BaPbTi2O6 in I4mm
functional: DFT-PBEsol
crystal density: 7.018 g/cm^3
nearest-neighbor distance averaged over all atoms: 2.042 angstrom
a-axis length: 5.556 angstrom
unit-cell parameter c: 8.222 angstrom
mean Pb–neighbor distance (8 nearest neighbors): 2.673 angstrom
mean Ba–neighbor distance (8 nearest neighbors): 2.768 angstrom

NbTa3N4 in C2, no. 5
functional: DFT-PBE
crystal density: 13.13 g/cm^3
nearest-neighbor distance averaged over all atoms: 2.222 angstrom
a-axis length: 4.121 angstrom
cell length b: 10.30 angstrom
unit-cell parameter c: 4.121 angstrom
cell angle beta (conventional cell): 90.03 degrees

SiGe in Cmc2_1, no. 36
functional: DFT-PBE
crystal density: 3.787 g/cm^3
nearest-neighbor distance averaged over all atoms: 2.425 angstrom
mean Ge–neighbor distance (4 nearest neighbors): 2.430 angstrom
mean Si–neighbor distance (4 nearest neighbors): 2.430 angstrom

SnScGeSbTe5 in P3m1, no. 156
functional: rVV10
crystal density: 5.788 g/cm^3
nearest-neighbor distance averaged over all atoms: 3.008 angstrom
a-axis length: 4.339 angstrom
unit-cell parameter c: 17.53 angstrom
mean Ge–neighbor distance (6 nearest neighbors): 3.073 angstrom
mean Sn–neighbor distance (6 nearest neighbors): 3.201 angstrom

Mg2Zn2STe3 in Pmm2
functional: DFT-PBEsol
crystal density: 4.423 g/cm^3
nearest-neighbor distance averaged over all atoms: 2.535 angstrom
a-axis length: 4.257 angstrom
cell length b: 8.645 angstrom
unit-cell parameter c: 6.062 angstrom
mean Zn–neighbor distance (4 nearest neighbors): 2.579 angstrom

Nb2ScYO8 in P2, no. 3
functional: DFT-r2SCAN
crystal density: 5.151 g/cm^3
nearest-neighbor distance averaged over all atoms: 1.953 angstrom
a-axis length: 4.999 angstrom
cell length b: 5.597 angstrom
unit-cell parameter c: 5.168 angstrom
cell angle beta (conventional cell): 93.62 degrees

Zr3HfSe2S6 in C2, no. 5
functional: DFT-r2SCAN
crystal density: 4.515 g/cm^3
nearest-neighbor distance averaged over all atoms: 2.529 angstrom
a-axis length: 7.262 angstrom
cell length b: 11.20 angstrom
unit-cell parameter c: 7.262 angstrom
cell angle beta (conventional cell): 91.74 degrees

InAlK2Te4 in I-42m, no. 121
functional: DFT-PBEsol
crystal density: 4.722 g/cm^3
nearest-neighbor distance averaged over all atoms: 2.901 angstrom
a-axis length: 8.512 angstrom
unit-cell parameter c: 7.089 angstrom
mean In–neighbor distance (4 nearest neighbors): 2.807 angstrom
mean Al–neighbor distance (4 nearest neighbors): 2.662 angstrom

ZrGe2Si3N8 in Pm, no. 6
functional: DFT-PBEsol
crystal density: 4.230 g/cm^3
nearest-neighbor distance averaged over all atoms: 1.780 angstrom
a-axis length: 7.985 angstrom
cell length b: 3.039 angstrom
unit-cell parameter c: 8.012 angstrom
cell angle beta (conventional cell): 119.1 degrees

W3SiC4 in P-43m, no. 215
functional: DFT-PBEsol
crystal density: 10.72 g/cm^3
nearest-neighbor distance averaged over all atoms: 1.934 angstrom
a-axis length: 4.598 angstrom
mean Si–neighbor distance (4 nearest neighbors): 1.874 angstrom
mean W–neighbor distance (4 nearest neighbors): 2.033 angstrom

Zn2MnCd3O6 in Cm, no. 8
functional: DFT-PBE
crystal density: 5.812 g/cm^3
nearest-neighbor distance averaged over all atoms: 2.061 angstrom
a-axis length: 12.74 angstrom
cell length b: 3.455 angstrom
unit-cell parameter c: 8.296 angstrom
cell angle beta (conventional cell): 104.4 degrees

W2NbTa3C6 in P-62m, no. 189
functional: DFT-r2SCAN
crystal density: 13.34 g/cm^3
nearest-neighbor distance averaged over all atoms: 2.231 angstrom
a-axis length: 5.197 angstrom
unit-cell parameter c: 5.724 angstrom
mean Nb–neighbor distance (6 nearest neighbors): 2.249 angstrom
mean W–neighbor distance (6 nearest neighbors): 2.214 angstrom

SiGe3C2O2S2 in P1, no. 1
functional: DFT-PBE
crystal density: 3.436 g/cm^3
nearest-neighbor distance averaged over all atoms: 1.882 angstrom
a-axis length: 5.675 angstrom
cell length b: 5.800 angstrom
unit-cell parameter c: 5.835 angstrom
mean Ge–neighbor distance (2 nearest neighbors): 1.848 angstrom

Ga3AlTe2Se2 in P3m1, no. 156
functional: PBE+D3(BJ)
crystal density: 4.948 g/cm^3
nearest-neighbor distance averaged over all atoms: 2.517 angstrom
a-axis length: 3.922 angstrom
unit-cell parameter c: 16.36 angstrom
mean Ga–neighbor distance (4 nearest neighbors): 2.562 angstrom
mean Al–neighbor distance (4 nearest neighbors): 2.499 angstrom

SnPb3Ge2P6 in P31m, no. 157
functional: r²SCAN+D3(BJ)
crystal density: 5.257 g/cm^3
nearest-neighbor distance averaged over all atoms: 2.437 angstrom
a-axis length: 6.688 angstrom
unit-cell parameter c: 8.736 angstrom
mean Sn–neighbor distance (4 nearest neighbors): 2.557 angstrom
mean Ge–neighbor distance (4 nearest neighbors): 2.367 angstrom

Pb2Sn2Se3S in I4/mmm, no. 139
functional: DFT-PBEsol
crystal density: 7.133 g/cm^3
nearest-neighbor distance averaged over all atoms: 2.963 angstrom
a-axis length: 5.981 angstrom
unit-cell parameter c: 11.99 angstrom
mean Se–neighbor distance (6 nearest neighbors): 3.002 angstrom
mean S–neighbor distance (6 nearest neighbors): 2.966 angstrom

W3NbSe7S in Pm, no. 6
functional: r²SCAN+D3(BJ)
crystal density: 8.207 g/cm^3
nearest-neighbor distance averaged over all atoms: 2.537 angstrom
a-axis length: 5.948 angstrom
cell length b: 3.310 angstrom
unit-cell parameter c: 12.67 angstrom
cell angle beta (conventional cell): 94.27 degrees

GaAl2AsP2 in Imm2
functional: DFT-PBE
crystal density: 3.318 g/cm^3
nearest-neighbor distance averaged over all atoms: 2.399 angstrom
a-axis length: 3.948 angstrom
cell length b: 11.84 angstrom
unit-cell parameter c: 5.578 angstrom
mean P–neighbor distance (4 nearest neighbors): 2.392 angstrom

TiPbCaSrO6 in I-4, no. 82
functional: DFT-PBEsol
crystal density: 6.230 g/cm^3
nearest-neighbor distance averaged over all atoms: 2.077 angstrom
a-axis length: 5.589 angstrom
unit-cell parameter c: 8.170 angstrom
mean Sr–neighbor distance (8 nearest neighbors): 2.688 angstrom
mean Ca–neighbor distance (8 nearest neighbors): 2.605 angstrom

B4AlSbAs4 in Cm
functional: DFT-PBE
crystal density: 4.928 g/cm^3
nearest-neighbor distance averaged over all atoms: 2.143 angstrom
a-axis length: 18.74 angstrom
cell length b: 3.577 angstrom
unit-cell parameter c: 5.135 angstrom
cell angle beta (conventional cell): 105.7 degrees

AlIn4AsP3Sb in P1, no. 1
functional: DFT-PBEsol
crystal density: 4.904 g/cm^3
nearest-neighbor distance averaged over all atoms: 2.500 angstrom
a-axis length: 5.951 angstrom
cell length b: 7.266 angstrom
unit-cell parameter c: 7.286 angstrom
mean P–neighbor distance (4 nearest neighbors): 2.515 angstrom

GeSiO4 in C222_1, no. 20
functional: DFT-PBE
crystal density: 2.996 g/cm^3
a-axis length: 7.164 angstrom
cell length b: 7.169 angstrom
unit-cell parameter c: 7.110 angstrom

Cu5Ca in P6/mmm, no. 191
functional: DFT-PBEsol
crystal density: 6.806 g/cm^3
nearest-neighbor distance averaged over all atoms: 2.539 angstrom
a-axis length: 5.029 angstrom
unit-cell parameter c: 3.986 angstrom
mean Cu–neighbor distance (6 nearest neighbors): 2.475 angstrom
observed: a = 5.09, c = 4.09 Å (Cu5Ca type)

MnCs2H3F3 in Fmm2, no. 42
functional: DFT-PBEsol
crystal density: 3.715 g/cm^3
nearest-neighbor distance averaged over all atoms: 1.989 angstrom
a-axis length: 8.436 angstrom
cell length b: 9.120 angstrom
unit-cell parameter c: 8.850 angstrom
average distance between each F atom and its closest neighbour: 1.855 angstrom